triclinic HgS2Sn (P-1, #2), (001) slab, 9.2 Å thick film | HSEsol | ionization potential 6.4 eV
Ca2Hf3O8 (C2/m) | r²SCAN | calculated electronic band gap 4.8 eV